First-principles data

Task: estimate the Boltzmann equation in r2SCAN result for LaV3O9 [P21/m].
Answer: coherence fraction κC/(κP + κC) at room temperature from r2SCAN BTE calculations 19.03 %, κL,max/κL,min (r2SCAN, 300 K) 1.88, lattice thermal conductivity along the least conductive direction at room temperature (r2SCAN) 1.49 W/(m·K), mean phonon Γ/ω (r2SCAN, 300 K) 3.0 % and r2SCAN BTE lattice thermal conductivity at room temperature, averaged over x, y and z 2.12 W/(m·K)

Q: What does Boltzmann equation in r2SCAN give for chalcopyrite MgSiAs2 [I-42d]?
A: The coherence fraction κC/(κP + κC) at room temperature from r2SCAN BTE calculations is 0.59 %, the κL,max/κL,min at room temperature (r2SCAN, BTE) is 1.01, the lattice thermal conductivity along the least conductive direction at room temperature (BTE, r2SCAN) is 21.06 W/(m·K), the mean relative spectral width of the phonon modes at room temperature from Boltzmann transport theory at the r²SCAN level is 0.53 % and the isotropic average of the lattice thermal conductivity at room temperature at the r2SCAN level is 21.2 W/(m·K).

Task: estimate the Boltzmann equation in r2SCAN result for DyScS3 [Pnma].
Answer: coherence fraction κC/(κP + κC) at room temperature from r2SCAN BTE calculations 13.71 %, κL,max/κL,min at room temperature (r2SCAN, BTE) 1.15, lattice thermal conductivity along the least conductive direction at room temperature (BTE, r2SCAN) 1.97 W/(m·K), mean phonon Γ/ω (r2SCAN, 300 K) 2.5 % and r2SCAN BTE lattice thermal conductivity at room temperature, averaged over x, y and z 2.14 W/(m·K)

Task: estimate the Boltzmann equation in r2SCAN result for titanite-type CaAlSiO4F.
Answer: coherence fraction κC/(κP + κC) at room temperature from r2SCAN BTE calculations 8.92 %, κL,max/κL,min at room temperature (r2SCAN, BTE) 1.64, lattice thermal conductivity along the least conductive direction at room temperature (BTE, r2SCAN) 5.70 W/(m·K), mean relative spectral width of the phonon modes at room temperature from Boltzmann transport theory at the r²SCAN level 1.81 % and isotropic average of the lattice thermal conductivity at room temperature at the r2SCAN level 7.38 W/(m·K)

Q: What does Boltzmann equation in r2SCAN+rVV10 give for wurtzite MgSe [P63mc]?
A: The coherence fraction κC/(κP + κC) at room temperature from r2SCAN BTE calculations is 0.17 %, the κL,max/κL,min at room temperature (r2SCAN, BTE) is 1.18, the lattice thermal conductivity along the least conductive direction at room temperature (BTE, r2SCAN) is 21.93 W/(m·K), the mean relative spectral width of the phonon modes at room temperature from Boltzmann transport theory at the r²SCAN level is 0.70 % and the r2SCAN BTE lattice thermal conductivity at room temperature, averaged over x, y and z is 23.25 W/(m·K).

Q: What does Boltzmann equation in r2SCAN give for monoclinic SrAl2O4?
A: The coherence fraction κC/(κP + κC) at room temperature from r2SCAN BTE calculations is 20.46 %, the κL,max/κL,min (r2SCAN, 300 K) is 1.15, the lattice thermal conductivity along the least conductive direction at room temperature (r2SCAN) is 2.51 W/(m·K), the mean phonon Γ/ω (r2SCAN, 300 K) is 2.3 % and the r2SCAN BTE lattice thermal conductivity at room temperature, averaged over x, y and z is 2.73 W/(m·K).

Task: estimate the Boltzmann equation in r2SCAN+rVV10 result for Ag2BeSnSe4 [I-42m].
Answer: coherence fraction κC/(κP + κC) at room temperature from r2SCAN BTE calculations 15.65 %, κL,max/κL,min at room temperature (r2SCAN, BTE) 1.57, lattice thermal conductivity along the least conductive direction at room temperature (BTE, r2SCAN) 0.67 W/(m·K), mean relative spectral width of the phonon modes at room temperature from Boltzmann transport theory at the r²SCAN level 5.80 %, r2SCAN BTE lattice thermal conductivity at room temperature, averaged over x, y and z 0.93 W/(m·K) and direction-averaged lattice thermal conductivity κL for 20 nm grains at room temperature from dispersion-corrected r2SCAN 0.628 W/(m·K)

Q: What does Boltzmann equation in r2SCAN give for MgGeAs2 [I-42d]?
A: The coherence fraction κC/(κP + κC) at room temperature from r2SCAN BTE calculations is 0.97 %, the κL,max/κL,min at room temperature (r2SCAN, BTE) is 1.12, the lattice thermal conductivity along the least conductive direction at room temperature (BTE, r2SCAN) is 15.24 W/(m·K), the mean relative spectral width of the phonon modes at room temperature from Boltzmann transport theory at the r²SCAN level is 0.60 % and the isotropic average of the lattice thermal conductivity at room temperature at the r2SCAN level is 15.9 W/(m·K).

Task: estimate the Boltzmann equation in r2SCAN+rVV10 result for Y2SnTe [P4/mmm].
Answer: coherence fraction κC/(κP + κC) at room temperature from r2SCAN BTE calculations 0.38 % and mean relative spectral width of the phonon modes at room temperature from Boltzmann transport theory at the r²SCAN level 0.46 %

Q: What does Boltzmann equation in r2SCAN give for B20 RuGe [P213]?
A: The coherence fraction κC/(κP + κC) at room temperature from r2SCAN BTE calculations is 1.71 %, the κL,max/κL,min at room temperature (r2SCAN, BTE) is 1.00, the lattice thermal conductivity along the least conductive direction at room temperature (BTE, r2SCAN) is 8.95 W/(m·K), the mean relative spectral width of the phonon modes at room temperature from Boltzmann transport theory at the r²SCAN level is 0.71 % and the isotropic average of the lattice thermal conductivity at room temperature at the r2SCAN level is 8.95 W/(m·K).

Q: What does Boltzmann equation in r2SCAN give for YMoB4 [Pbam]?
A: The coherence fraction κC/(κP + κC) at room temperature from r2SCAN BTE calculations is 0.67 %, the κL,max/κL,min at room temperature (r2SCAN, BTE) is 1.25, the lattice thermal conductivity along the least conductive direction at room temperature (r2SCAN) is 39.2 W/(m·K), the mean relative spectral width of the phonon modes at room temperature from Boltzmann transport theory at the r²SCAN level is 0.39 % and the r2SCAN BTE lattice thermal conductivity at room temperature, averaged over x, y and z is 43.56 W/(m·K).

Q: What does Boltzmann equation in r2SCAN give for AgCuHgSnS4 [I-4]?
A: The coherence fraction κC/(κP + κC) at room temperature from r2SCAN BTE calculations is 10.51 % and the mean phonon Γ/ω (r2SCAN, 300 K) is 4.0 %.

Q: What does Boltzmann equation in r2SCAN give for wurtzite-stannite Cu2CdGeS4 [Pmn21]?
A: The coherence fraction κC/(κP + κC) at room temperature from r2SCAN BTE calculations is 2.76 %, the κL,max/κL,min at room temperature (r2SCAN, BTE) is 1.29, the lattice thermal conductivity along the least conductive direction at room temperature (BTE, r2SCAN) is 3.77 W/(m·K), the mean relative spectral width of the phonon modes at room temperature from Boltzmann transport theory at the r²SCAN level is 2.72 % and the isotropic average of the lattice thermal conductivity at room temperature at the r2SCAN level is 4.46 W/(m·K).

Q: What does Boltzmann equation in r2SCAN give for Sr3SnN3 [R-3]?
A: The coherence fraction κC/(κP + κC) at room temperature from r2SCAN BTE calculations is 7.64 %, the κL,max/κL,min at room temperature (r2SCAN, BTE) is 1.16, the lattice thermal conductivity along the least conductive direction at room temperature (BTE, r2SCAN) is 3.14 W/(m·K), the mean relative spectral width of the phonon modes at room temperature from Boltzmann transport theory at the r²SCAN level is 2.52 % and the isotropic average of the lattice thermal conductivity at room temperature at the r2SCAN level is 3.48 W/(m·K).

Task: estimate the Boltzmann equation in r2SCAN+rVV10 result for InAsTe3 [P21/m].
Answer: coherence fraction κC/(κP + κC) at room temperature from r2SCAN BTE calculations 18.00 % and mean relative spectral width of the phonon modes at room temperature from Boltzmann transport theory at the r²SCAN level 5.00 %

Q: What does Boltzmann equation in r2SCAN give for Ag2CdSiTe2Se2 [C2]?
A: The coherence fraction κC/(κP + κC) at room temperature from r2SCAN BTE calculations is 17.85 %, the κL,max/κL,min (r2SCAN, 300 K) is 1.22, the lattice thermal conductivity along the least conductive direction at room temperature (r2SCAN) is 0.54 W/(m·K), the mean phonon Γ/ω (r2SCAN, 300 K) is 6.8 % and the r2SCAN BTE lattice thermal conductivity at room temperature, averaged over x, y and z is 0.62 W/(m·K).